Calculated properties

AlAs(110) (F-43m) with a LaH2(110) (Fm-3m) overlayer
functional: r²SCAN+rVV10
shortest interatomic distance across the interface: 2.69 angstrom
interface dipole: -2.23 eV

Mg2Si(110) (Fm-3m) covered by SrCl2(111) (Fm-3m), coincidence cell 2
functional: r²SCAN+rVV10 with HSE06 band edges
VBO (SrCl2 − Mg2Si): -4.27 eV
CBO (SrCl2 − Mg2Si): 1.84 eV

AlF3(0001) (R-3c) with a Nb2AlC(0001) (P6_3/mmc) overlayer
functional: r²SCAN+rVV10
remark: this method failed a lab check: work of separation
work of separation W_sep: 1.92 J m-2

ThGdKTe6 (Amm2)
functional: r2SCAN meta-GGA
incompressibility: 24 GPa

Au(111) (Fm-3m) on MoS2(0001) (P6_3/mmc)
functional: r²SCAN+rVV10 with HSE06 band edges
remark: this method failed a lab check: a barrier's change between two metals on one substrate
Schottky barrier Φn: 0.610 eV
Schottky barrier Φp: 0.836 eV
measured: Au on MoS2: Schottky barrier for electrons 0.3 eV (five layers thick, back-gated transistor contact)

BaHCl(001) (P4/nmm) covered by CuCrO2(1-102) (R-3m)
functional: r²SCAN+rVV10 with HSE06 band edges
VBO (CuCrO2 − BaHCl): 0.954 eV
CBO (CuCrO2 − BaHCl): -0.219 eV

InP(100) (F-43m) with a FeSe2(101) (Pnnm) overlayer
functional: r²SCAN+rVV10
work of separation W_sep: 0.976 J m-2
shortest interatomic distance across the interface: 2.43 angstrom
interface dipole: 0.611 eV

Ca2SF2 (P-3m1)
functional: r²SCAN+rVV10
magnetization M: 0.0 μ_B/atom

CuInS2(101) (I-42d) with a Na2Te(111) (Fm-3m) overlayer
functional: r²SCAN+rVV10
work of separation W_sep: 0.382 J m-2
shortest interatomic distance across the interface: 2.62 angstrom
interface dipole: -1.64 eV

Im-3m Na(100) on P63/mmc Na3P(0001)
functional: r²SCAN+rVV10
shortest interatomic distance across the interface: 2.93 angstrom
interface dipole: 1.00 eV

AlGaAs (Al content 87.5%)–AlGaAs (Al content 18.75%) heterointerface on a (001) GaAs substrate
functional: HSE06 + SOC
CBO (Al0.1875Ga0.8125As − Al0.875Ga0.125As): -0.0296 eV
VBO (Al0.875Ga0.125As − Al0.1875Ga0.8125As): -0.401 eV
theoretical energy gap of Al0.875Ga0.125As: 1.96 eV
theoretical energy gap of Al0.1875Ga0.8125As: 1.53 eV

Nb3Te(111) (Pm-3n) on MgGeO3(11-1) (C2/c)
functional: r²SCAN+rVV10 with HSE06 band edges
remark: this method failed a lab check: a barrier's change between two metals on one substrate
Schottky barrier Φn: 1.13 eV
Schottky barrier Φp: 3.45 eV

CaMg2Bi2(0001) (P-3m1) with a Hf(0001) (P6_3/mmc) overlayer
functional: r²SCAN+rVV10
remark: this method failed a lab check: work of separation
work of separation W_sep: 1.69 J m-2

Na/BeTe(001) metal-semiconductor junction
functional: r²SCAN with HSE06 band edges
remark: this method failed a lab check: a barrier's change between two contacts on one III–V crystal; this method failed a lab check: a barrier's change between two nitrides or other such compounds on Si or Ge
Schottky barrier Φn: 1.14 eV
Schottky barrier Φp: 1.27 eV

bilayer SbAsO4
functional: r²SCAN+rVV10
remark: this method failed a lab check: normal stiffness
normal stiffness: 102 GPa/nm

PbBr2(001) (Pnma) with a GaAs(111)B (F-43m) overlayer
functional: r²SCAN+rVV10
work of separation W_sep: 0.262 J m-2
shortest interatomic distance across the interface: 2.36 angstrom
interface dipole: 0.0840 eV

MgSe(100) (Fm-3m) covered by ZnS(100) (F-43m)
functional: r²SCAN+rVV10 with HSE06 band edges
VBO (ZnS − MgSe): -0.184 eV
CBO (ZnS − MgSe): 0.683 eV

HfSiO4(100)/Cu(111) interface
functional: r²SCAN+rVV10
remark: this method failed a lab check: a work of adhesion's change between two substrates
work of separation W_sep: 0.890 J m-2
W_adh (upper limit 2 × metal surface energy): 0.891 J m-2
Young's contact angle: 121 deg

SrZnO2(001) (Pnma) covered by CaSnF6(01-12) (R-3)
functional: r²SCAN+rVV10 with HSE06 band edges
VBO (CaSnF6 − SrZnO2): -3.85 eV
CBO (CaSnF6 − SrZnO2): 0.269 eV

Sr3V2O8(0001) (R-3m) covered by SiO2(101) (P4_12_12)
functional: r²SCAN+rVV10 with HSE06 band edges
VBO (SiO2 − Sr3V2O8): -0.596 eV
CBO (SiO2 − Sr3V2O8): 1.73 eV

CaS(100) (Fm-3m) covered by Ba4As2O(001) (I4/mmm)
functional: r²SCAN+rVV10 with HSE06 band edges
VBO (Ba4As2O − CaS): 1.69 eV
CBO (Ba4As2O − CaS): -0.574 eV

Fe3Si(111) (Fm-3m) with an In(101) (I4/mmm) overlayer, coincidence cell 3
functional: r²SCAN+rVV10
work of separation W_sep: 2.56 J m-2
shortest interatomic distance across the interface: 2.63 angstrom
contact potential difference V_CPD: 0.120 eV

Ir(111) (Fm-3m) with a Hf5Ge3(0001) (P6_3/mcm) overlayer
functional: r²SCAN+rVV10
work of separation W_sep: 4.68 J m-2
shortest interatomic distance across the interface: 2.52 angstrom
contact potential difference V_CPD: -2.31 eV

P-4m2 InGaP2(112) [zincblende (110)] on Pnma LaInO3(100)
functional: r²SCAN+rVV10
work of separation W_sep: 1.32 J m-2
shortest interatomic distance across the interface: 1.93 angstrom
interface dipole: 1.21 eV

BeO(10−10)/Cu(111) interface
functional: r²SCAN+rVV10 with HSE06 band edges
Schottky barrier Φn: 5.17 eV

PbTiO3(110) (Pm-3m) with a PdGa(110) (P2_13) overlayer
functional: r²SCAN+rVV10
remark: this method failed a lab check: work of separation
work of separation W_sep: 1.08 J m-2

Cd4TeS3 (R3m)
functional: r2SCAN meta-GGA
incompressibility: 53 GPa

P4/mmm Sr2Nb5O9(001) on Fm-3m Au(100)
functional: r²SCAN+rVV10
work of separation W_sep: 1.62 J m-2
shortest interatomic distance across the interface: 3.35 angstrom
contact potential difference V_CPD: -3.62 eV

Ni2Nb2Si3 (Cmcm), partner: Cu(111), face: (0 1 0)
functional: r²SCAN+rVV10
interfacial adhesion work W_adh with Cu(111) at the r²SCAN+rVV10 level: 2.98 J m-2

AgCoO2(10-10) (P6_3/mmc) covered by ZnSnP2(101) (I-42d)
functional: r²SCAN+rVV10 with HSE06 band edges
VBO (ZnSnP2 − AgCoO2): 1.07 eV
CBO (ZnSnP2 − AgCoO2): -0.00886 eV

TaN(100) (Fm-3m) on ScAuSn(110) (F-43m)
functional: r²SCAN+rVV10 with HSE06 band edges
remark: this method failed a lab check: a barrier's change between two metals on one substrate
Schottky barrier Φn: 0.407 eV
Schottky barrier Φp: -0.251 eV

N-terminated MoN(11−20)/Au(111) interface
functional: r²SCAN+rVV10
work of separation W_sep: 0.850 J m-2
W_adh (upper limit 2 × metal surface energy): 0.849 J m-2
Young's contact angle: 108 deg
interfacial separation: 2.01 angstrom